Calculated properties

We ran ωB97M-V/SMD//B3LYP-D4 on the second transition state in the aqueous cleavage of the B-N bond of B(NH2)(OH)-NHB(NH2)2 (a cluster model of boron nitride) by water (helped by H3PO4) (3 further explicit waters, etchant at 1 mol/L, associative path; at this point: H transfer) and found that its bond order (Wiberg) of the B–N linkage to the departing fragment is 0.81, its intrinsic atomic orbital partial charge on the central boron atom is 0.84 e and its IAO atomic charge on the departing N atom is -0.86 e.